First-principles data

## third transition state in the aqueous cleavage of the Si-O bond of SiF3-OPO(OH)2 (a cluster model of phosphosilicate glass) by acid hydrolysis with H3O⁺, 3 further explicit waters, etchant at 1 mol/L, associative path; at this point: Si-O breaks and H transfer
B3LYP-D4/C-PCM results
distance between the central Si and the leaving O: 2.243 Å
imaginary frequency (absolute value): 125 1/cm

## first intermediate in the aqueous cleavage of the Si-O bond of SiF3-OSi(OH)2F (a cluster model of SiO2) by HF with H3O⁺, 3 further explicit waters, etchant at 1 mol/L, its parts already together, associative path; at this point: adduct
B3LYP-D4/C-PCM results
distance between the central Si and the leaving O: 1.648 Å

## third intermediate in the aqueous cleavage of the Si-O bond of SiF3-OSiH3 (a cluster model of SiO2) by HF2⁻, 3 further explicit waters, etchant at 1 mol/L, associative path; at this point: adduct
B3LYP-D4/C-PCM results
distance between the central Si and the leaving O: 1.894 Å

## second intermediate in the aqueous cleavage of the Si-O bond of Si(CH3)(OH)2-OH (a cluster model of a low-k organosilicate) by HF, 3 further explicit waters, etchant at 1 mol/L, associative path; at this point: adduct
B3LYP-D4/C-PCM results
distance between the central Si and the leaving O: 1.679 Å
length of the new Si-F bond: 1.709 Å
angle θ between the newly formed bond and the bond to the leaving group (LG): 93 degrees

## second transition state in the aqueous cleavage of the Si-O bond of Si(OH)3-OHf(OH)3 (a cluster model of a silicate of Hf) by water, 3 further explicit waters, in pure water, associative path; at this point: Si-O breaks
B3LYP-D4/C-PCM results
distance between the central Si and the leaving O: 2.256 Å
imaginary frequency (absolute value): 175 1/cm

## the first transition state in the aqueous cleavage of the Si-O bond of Si(OH)3-OSi(OH)3 (a cluster model of SiO2) by acid hydrolysis with H3O⁺, 1 further explicit water, etchant at 1 mol/L, associative path; at this point: Si-O forms and H transfer
B3LYP-D4/C-PCM results
distance between the central Si and the leaving O: 1.790 Å
imaginary frequency (absolute value): 428 1/cm
interatomic distance r(Si-O) for the developing bond: 2.033 Å
angle of the bond being formed to the leaving-group bond: 179 degrees

## the gas-phase reaction Si(CH3)3(OCH3) + Si(O)(OSiH3)2 → Si(CH3)3(OSi(OCH3)(OSiH3)2), second reactant: a molecular model of a silanone, which is an Si=O; surface modeled: silica
ωB97X-D3(BJ) results
length of the reacting Si–O bond in the first reactant: 1.66 Å
Mayer bond order of the reacting Si-O bond in the first reactant: 1.12
Hirshfeld partial charge on the Si atom of the first reactant: 0.43 e

## second intermediate in the aqueous cleavage of the Si-O bond of Si(OH)2-O in the ring Si(OH)2O(Si(OH)2O) (a cluster model of strained SiO2) by H3PO4, 3 further explicit waters, etchant at 1 mol/L, associative path; at this point: adduct
B3LYP-D4/C-PCM results
distance between the central Si and the leaving O: 1.828 Å

## reaction of SiH2I2 with CH3OH to form SiHI2OCH3 and H2 in the gas phase
ωB97X-D3(BJ) results
interatomic distance R(Si-O) of the newly created bond in the first product: 1.62 Å
Mayer bond order between the newly bonded Si and O atoms in the first product: 1.27
Hirshfeld partial charge on the Si atom of the first product: 0.32 e
H–H bond distance (new bond, second product): 0.76 Å
bond order (Mayer) of the H-H bond created in the second product: 1.00

## first transition state in the aqueous cleavage of the Si-O bond of Si(OSi(OH)3)2F-OSi(OH)3 (a cluster model of SiO2) by HF, 3 further explicit waters, etchant at 1 mol/L, associative path; at this point: Si-F forms and H transfer
B3LYP-D4/C-PCM results
distance between the central Si and the leaving O: 1.629 Å
imaginary frequency (absolute value): 236 1/cm
interatomic distance r(Si-F) for the developing bond: 2.195 Å
angle of the bond being formed to the leaving-group bond: 81 degrees

## second transition state in the aqueous cleavage of the Si-O bond of Si(OH)2-O in the ring Si(OH)2O(SiH2O) (a cluster model of strained SiO2) by acid hydrolysis with H3O⁺, 3 further explicit waters, etchant at 1 mol/L, associative path; at this point: H transfer
B3LYP-D4/C-PCM results
distance between the central Si and the leaving O: 1.693 Å
imaginary frequency (absolute value): 429 1/cm

## gas-phase reaction Si(CH3)3(OCH3) + Si(NH2)4 → Si(CH3)3(NHSi(NH2)3) + CH3OH, second reactant: a molecular model of an amino group; surface modeled: silicon nitride
ωB97X-D3(BJ) results
length of the reacting Si–O bond in the first reactant: 1.66 Å
Mayer bond order of the reacting Si-O bond in the first reactant: 1.12
Hirshfeld partial charge on the Si atom of the first reactant: 0.43 e
r(H-N) for the reacting bond of reactant 2: 1.01 Å
Mayer bond order in reactant 2 of the H–N bond involved in the reaction: 0.95

## the first intermediate in the aqueous cleavage of the Si-O bond of Si(OH)2F-OSi(OH)3 (a cluster model of SiO2) by NH2OH (by its O), 3 further explicit waters, etchant at 1 mol/L, associative path; at this point: adduct
B3LYP-D4/C-PCM results
distance between the central Si and the leaving O: 1.656 Å

## second transition state in the aqueous cleavage of the Si-O bond of Si(CH3)(OCH3)(CH2OC(O)(C(CH3)(=CH2)))-OCH3 by OH⁻, 3 further explicit waters, etchant at 1 mol/L, associative path; at this point: Si-O breaks
B3LYP-D4/C-PCM results
distance between the central Si and the leaving O: 2.450 Å
imaginary frequency (absolute value): 82 1/cm

## first activated complex in the rupture of the Si-O bond of the SiO2 model cluster Si(OH)3-OSiH3 by the F⁻ anion in aqueous medium, 3 further explicit waters, etchant at 1 mol/L, associative path; at this point: Si-F forms
B3LYP-D4/C-PCM results
distance between the central Si and the leaving O: 1.676 Å
imaginary frequency (absolute value): 148 1/cm
interatomic distance r(Si-F) for the developing bond: 2.172 Å
angle of the bond being formed to the leaving-group bond: 177 degrees

## SiF3–OSiF3 in aqueous solution, before any attack on the bond shown by the dash
B3LYP-D4/C-PCM results
distance between the central Si and the leaving O: 1.591 Å

## the second transition state in the aqueous cleavage of the Si-O bond of Si(OH)3-OHf(OH)3 (a cluster model of a silicate of Hf) by HF with H3O⁺, 3 further explicit waters, etchant at 1 mol/L, its parts already together, associative path; at this point: 2 H transfers
B3LYP-D4/C-PCM results
distance between the central Si and the leaving O: 1.758 Å
imaginary frequency (absolute value): 579 1/cm

## second transition state in the aqueous cleavage of the Si-O bond of Si(OSiH3)3-OH (a cluster model of SiO2) by NH2OH (by its O), 3 further explicit waters, etchant at 1 mol/L, associative path; at this point: H transfer
B3LYP-D4/C-PCM results
distance between the central Si and the leaving O: 1.809 Å
imaginary frequency (absolute value): 964 1/cm

## the second intermediate in the aqueous cleavage of the Si-O bond of Si(OSiH3)2(NH2)-OSiH3 (a cluster model of silicon oxynitride) by H3PO4, 3 further explicit waters, etchant at 1 mol/L, associative path; at this point: adduct
B3LYP-D4/C-PCM results
distance between the central Si and the leaving O: 1.721 Å

## the first transition state in the aqueous cleavage of the Si-O bond of Si(NH2)2(OH)-OSiH3 (a cluster model of silicon oxynitride) by HF, 3 further explicit waters, etchant at 1 mol/L, associative path; at this point: Si-O forms
B3LYP-D4/C-PCM results
distance between the central Si and the leaving O: 1.626 Å
imaginary frequency (absolute value): 120 1/cm
interatomic distance r(Si-O) for the developing bond: 2.410 Å
angle of the bond being formed to the leaving-group bond: 83 degrees

## the first transition state in the aqueous cleavage of the Si-O bond of Si(OH)F2-OSiH3 (a cluster model of SiO2) by acid hydrolysis with H3O⁺, 3 further explicit waters, etchant at 1 mol/L, associative path; at this point: Si-O forms
B3LYP-D4/C-PCM results
distance between the central Si and the leaving O: 1.606 Å
imaginary frequency (absolute value): 156 1/cm
interatomic distance r(Si-O) for the developing bond: 2.261 Å
angle of the bond being formed to the leaving-group bond: 84 degrees

## first transition state (TS1) for OH⁻ attack on Si(OH)3-OSiH3 (a cluster representing SiO2) leading to Si–O bond rupture in water, 4 further explicit waters, etchant at 1 mol/L, associative path; at this point: Si-O forms and H transfer
B3LYP-D4/C-PCM results
distance between the central Si and the leaving O: 1.664 Å
imaginary frequency (absolute value): 199 1/cm
interatomic distance r(Si-O) for the developing bond: 2.380 Å
angle of the bond being formed to the leaving-group bond: 176 degrees

## the second transition state in the aqueous cleavage of the Si-O bond of Si(OSiH3)(OH)2-OSiH3 (a cluster model of SiO2) by water (helped by NH4⁺), 3 further explicit waters, etchant at 1 mol/L, associative path; at this point: H transfer
B3LYP-D4/C-PCM results
distance between the central Si and the leaving O: 1.749 Å
imaginary frequency (absolute value): 457 1/cm

## the second transition state in the aqueous cleavage of the Si-O bond of SiF3-OSi(OH)3 (a cluster model of SiO2) by HF with H3PO4, 3 further explicit waters, etchant at 1 mol/L, its parts already together, associative path; at this point: Si-O forms
B3LYP-D4/C-PCM results
distance between the central Si and the leaving O: 1.692 Å
imaginary frequency (absolute value): 56 1/cm
interatomic distance r(Si-O) for the developing bond: 2.865 Å
angle of the bond being formed to the leaving-group bond: 76 degrees